Calculated properties

In4Al2N3As3 [Cm, No. 8], on the lattice of In4Al2N3P3 by PBE => mean NN distance 2.132 Å, As-site bond length averaged over the 4 nearest neighbours 2.485 Å
Co6PtNi [P-6m2, No. 187], +1.6% uniaxial strain along [0001], other dimensions held by PBEsol => mean NN distance 2.463 Å, shortest Pt nearest-neighbour distance 2.516 Å, maximum first-shell Pt–neighbour separation r_max 2.550 Å
TeO2 [Pmc21] by PBE+D3(BJ) (remark: doubtful) => mean NN distance 1.890 Å, unit-cell edge length b 4.388 Å, Te-site bond length averaged over the 3 nearest neighbours 1.923 Å
LuScAl2O6 [P4/mmm, No. 123], on the lattice of LuYAl2O6 by PBEsol => mean NN distance 1.980 Å, Sc-site bond length averaged over the 12 nearest neighbours 2.585 Å
CaMgAsBr [Pmm2, No. 25], on the lattice of CaMgAsI by PBEsol => mean NN distance 2.726 Å, Br-site bond length averaged over the 4 nearest neighbours 3.044 Å
Ti2CrMoAl12 [P4/mmm], +2.25% uniaxial strain along [100], other dimensions held by PBEsol => mean NN distance 2.710 Å, shortest Mo nearest-neighbour distance 2.710 Å, maximum first-shell Mo–neighbour separation r_max 2.873 Å
ordered FeGe0.25Si0.75 [R3, No. 146], +2% biaxial strain in the (0001) plane, other dimensions held by PBEsol => mean NN distance 2.312 Å, shortest Fe nearest-neighbour distance 2.309 Å, maximum first-shell Fe–neighbour separation r_max 2.805 Å
ordered K0.5Na0.5F [R-3m, No. 166], +2.25% shear strain between [11-20] and [0001] by PBEsol => mean NN distance 2.415 Å, shortest F nearest-neighbour distance 2.362 Å, maximum first-shell F–neighbour separation r_max 2.615 Å
ordered Hf0.25Ti0.75Si2 [C222, No. 21], -3.6% biaxial strain in the (001) plane, other dimensions held by PBE => mean NN distance 2.484 Å, shortest Si nearest-neighbour distance 2.474 Å, maximum first-shell Si–neighbour separation r_max 3.272 Å
chromium(III) chloride, isolated sheet, +3% biaxial strain in its plane by PBEsol => mean NN distance 2.343 Å, thickness t measured between outermost atomic centres 2.595 Å, shortest Cr nearest-neighbour distance 2.343 Å, maximum first-shell Cr–neighbour separation r_max 2.343 Å
AgCu5Sn2 [Pm, No. 6], +2.4% uniaxial strain along [001], other dimensions held by LDA => mean NN distance 2.616 Å, shortest Sn nearest-neighbour distance 2.709 Å, maximum first-shell Sn–neighbour separation r_max 2.958 Å
ScGaN2 [R3m], on the lattice of InGaN2 by PBE => mean NN distance 2.044 Å, Sc-site bond length averaged over the 4 nearest neighbours 2.113 Å
Hf3GeO8 [Pmm2, No. 25], on the lattice of Hf3SnO8 by PBE => mean NN distance 1.975 Å, Ge-site bond length averaged over the 4 nearest neighbours 1.923 Å
VWO5 [Pmn21, No. 31], on the lattice of SnWO5 by PBE => mean NN distance 1.809 Å, V-site bond length averaged over the 5 nearest neighbours 2.018 Å
hafnium silicate [P2, No. 3], +1.5% shear strain between [001] and [010] by PBEsol => mean NN distance 1.709 Å, shortest O nearest-neighbour distance 1.617 Å, maximum first-shell O–neighbour separation r_max 1.932 Å
BaNCTeCl [P21/m, No. 11], +2.4% biaxial strain in the (100) plane, other dimensions held by PBE => mean NN distance 2.100 Å, shortest C nearest-neighbour distance 1.184 Å, maximum first-shell C–neighbour separation r_max 1.184 Å